r2SCAN+rVV10 gives Ge3Br2Cl4 [P-1, No. 2] a lowest optical phonon frequency of 24 cm⁻¹ and a maximum phonon frequency ω_max at Γ (with NAC) of 291 cm⁻¹.
r2SCAN+rVV10 predicts that Y2AsO4(N3) [C2, No. 5] has a lowest optical phonon frequency of 48 cm⁻¹, a maximum phonon frequency ω_max at Γ (with NAC) of 2277 cm⁻¹, a total width Δω of the hyperbolic spectral ranges of 522 cm⁻¹ and a wavenumber of the lowest infrared-active vibration of 48 cm⁻¹.
r2SCAN+rVV10 gives PdSiSe3 [C2/m, No. 12] a lowest optical phonon frequency of 35 cm⁻¹, a maximum phonon frequency ω_max at Γ (with NAC) of 467 cm⁻¹, a total width Δω of the hyperbolic spectral ranges of 49 cm⁻¹ and a wavenumber of the lowest infrared-active vibration of 348 cm⁻¹.
DFT-r2SCAN predicts that TlAgF2 [Pmmn] has a lowest optical phonon frequency of 42 cm⁻¹, a wavenumber of the lowest infrared-active vibration of 52 cm⁻¹ and a width of the range with a negative dielectric constant within the 30–330 cm⁻¹ window of 52 cm⁻¹.
DFT-r2SCAN predicts that KPd3As4 [P6/mmm] has a lowest optical phonon frequency of -49 cm⁻¹ and a highest Γ-point phonon frequency without LO–TO splitting of 306 cm⁻¹.
r2SCAN+rVV10 predicts that beta-GaS has a lowest optical phonon frequency of 23 cm⁻¹, a maximum phonon frequency ω_max at Γ (with NAC) of 366 cm⁻¹ and a total width Δω of the hyperbolic spectral ranges of 48 cm⁻¹.
DFT-r2SCAN gives LuZnGa3 [I-4m2] a lowest optical phonon frequency of -34 cm⁻¹ and a highest Γ-point phonon frequency without LO–TO splitting of 278 cm⁻¹.
r2SCAN+rVV10 gives ZrNb2O6F2 [Cm, No. 8] a lowest optical phonon frequency of 92 cm⁻¹ and a maximum phonon frequency ω_max at Γ (with NAC) of 960 cm⁻¹.
r2SCAN+rVV10 gives Be(N3)Br [P2/c, No. 13] a lowest optical phonon frequency of 38 cm⁻¹, a maximum phonon frequency ω_max at Γ (with NAC) of 2436 cm⁻¹, a total width Δω of the hyperbolic spectral ranges of 418 cm⁻¹ and a wavenumber of the lowest infrared-active vibration of 189 cm⁻¹.
r2SCAN+rVV10 gives TlIBr2 [R-3m] a lowest optical phonon frequency of 13 cm⁻¹, a maximum phonon frequency ω_max at Γ (with NAC) of 210 cm⁻¹ and a vibrational frequency of thallium moving in phase with its own copies of 25 cm⁻¹.
r2SCAN+rVV10 predicts that K5HfTe3Cl3 [P21/m, No. 11] has a lowest optical phonon frequency of 26 cm⁻¹ and a maximum phonon frequency ω_max at Γ (with NAC) of 201 cm⁻¹.
r2SCAN+rVV10 predicts that MoO3·H2O [P-1, No. 2] has a lowest optical phonon frequency of 59 cm⁻¹ and a maximum phonon frequency ω_max at Γ (with NAC) of 3655 cm⁻¹.
r2SCAN+rVV10 gives TlNdS2 [R-3m, No. 166] a lowest optical phonon frequency of 46 cm⁻¹, a wavenumber of the lowest infrared-active vibration of 46 cm⁻¹ and a width of the range with a negative dielectric constant within the 30–330 cm⁻¹ window of 76 cm⁻¹.
DFT-r2SCAN predicts that Sc3RuC4 [Immm] has a lowest optical phonon frequency of 188 cm⁻¹, a highest Γ-point phonon frequency without LO–TO splitting of 1146 cm⁻¹ and an RMS phonon frequency of 482 cm⁻¹.
r2SCAN+rVV10 predicts that BaNb2O6 [C2/m, No. 12] has a lowest optical phonon frequency of 55 cm⁻¹, a maximum phonon frequency ω_max at Γ (with NAC) of 916 cm⁻¹ and a total width Δω of the hyperbolic spectral ranges of 663 cm⁻¹.
r2SCAN+rVV10 gives NaTlAl2Te4 [I422, No. 97] a lowest optical phonon frequency of 32 cm⁻¹, a maximum phonon frequency ω_max at Γ (with NAC) of 343 cm⁻¹ and a vibrational frequency of sodium moving in phase with its own copies of 83 cm⁻¹.
r2SCAN+rVV10 gives Na2O [Fm-3m] a lowest optical phonon frequency of 248 cm⁻¹, a maximum phonon frequency ω_max at Γ (with NAC) of 455 cm⁻¹ and a vibrational frequency of sodium moving in phase with its own copies of 219 cm⁻¹.
r2SCAN+D4 predicts that TiO(C2O4) [Imm2, No. 44] has a lowest optical phonon frequency of 171 cm⁻¹, a maximum phonon frequency ω_max at Γ (with NAC) of 1793 cm⁻¹, a total width Δω of the hyperbolic spectral ranges of 705 cm⁻¹ and a wavenumber of the lowest infrared-active vibration of 215 cm⁻¹.
r2SCAN+rVV10 predicts that KTlCl4 [I41/a, No. 88] has a lowest optical phonon frequency of 34 cm⁻¹, a maximum phonon frequency ω_max at Γ (with NAC) of 300 cm⁻¹, a total width Δω of the hyperbolic spectral ranges of 67 cm⁻¹ and a wavenumber of the lowest infrared-active vibration of 45 cm⁻¹.
r2SCAN+rVV10 predicts that Ga2O3 [Cmc21, No. 36] has a lowest optical phonon frequency of 105 cm⁻¹, a maximum phonon frequency ω_max at Γ (with NAC) of 943 cm⁻¹ and a total width Δω of the hyperbolic spectral ranges of 320 cm⁻¹.
r2SCAN+rVV10 predicts that KBeBr2Cl [C2/m] has a lowest optical phonon frequency of 22 cm⁻¹, a maximum phonon frequency ω_max at Γ (with NAC) of 607 cm⁻¹ and a total width Δω of the hyperbolic spectral ranges of 154 cm⁻¹.
r2SCAN+rVV10 gives RbNaZrSe3 [C2/c, No. 15] a lowest optical phonon frequency of 31 cm⁻¹, a maximum phonon frequency ω_max at Γ (with NAC) of 317 cm⁻¹ and a vibrational frequency of sodium moving in phase with its own copies of 167 cm⁻¹.
r2SCAN+rVV10 gives Cs2AgBiCl6 double perovskite [Fm-3m] a lowest optical phonon frequency of 9 cm⁻¹ and a highest phonon frequency of 286 cm⁻¹.
r2SCAN+rVV10 predicts that NbOF3 [Cm] has a lowest optical phonon frequency of 80 cm⁻¹ and a total width Δω of the hyperbolic spectral ranges of 681 cm⁻¹.
r2SCAN+rVV10 predicts that VO2F [Pnma, No. 62] has a lowest optical phonon frequency of 54 cm⁻¹ and a maximum phonon frequency ω_max at Γ (with NAC) of 1115 cm⁻¹.
r2SCAN+rVV10 gives TlPbBr3 [Cmcm] a lowest optical phonon frequency of 18 cm⁻¹ and a highest phonon frequency of 149 cm⁻¹.
r2SCAN+rVV10 gives NbO2(OCN) [P21/m] a lowest optical phonon frequency of -16 cm⁻¹ and a maximum phonon frequency ω_max at Γ (with NAC) of 2358 cm⁻¹.
r2SCAN+rVV10 predicts that Pb(N3)Br [Pnma, No. 62] has a lowest optical phonon frequency of 29 cm⁻¹, a maximum phonon frequency ω_max at Γ (with NAC) of 2191 cm⁻¹, a total width Δω of the hyperbolic spectral ranges of 218 cm⁻¹ and a wavenumber of the lowest infrared-active vibration of 40 cm⁻¹.
r2SCAN+rVV10 gives wolframite-type ScTaO4 a lowest optical phonon frequency of 117 cm⁻¹, a maximum phonon frequency ω_max at Γ (with NAC) of 843 cm⁻¹, a total width Δω of the hyperbolic spectral ranges of 507 cm⁻¹ and a wavenumber of the lowest infrared-active vibration of 173 cm⁻¹.
r2SCAN+rVV10 predicts that NbOBr3 [P-421m] has a lowest optical phonon frequency of 21 cm⁻¹, a maximum phonon frequency ω_max at Γ (with NAC) of 820 cm⁻¹, a total width Δω of the hyperbolic spectral ranges of 265 cm⁻¹ and a wavenumber of the lowest infrared-active vibration of 122 cm⁻¹.
r2SCAN+rVV10 predicts that BaThO3 [Imma, No. 74] has a lowest optical phonon frequency of 60 cm⁻¹, a maximum phonon frequency ω_max at Γ (with NAC) of 699 cm⁻¹ and a total width Δω of the hyperbolic spectral ranges of 253 cm⁻¹.
r2SCAN+rVV10 predicts that PdP4S5 [Pbca, No. 61] has a lowest optical phonon frequency of 30 cm⁻¹ and a maximum phonon frequency ω_max at Γ (with NAC) of 497 cm⁻¹.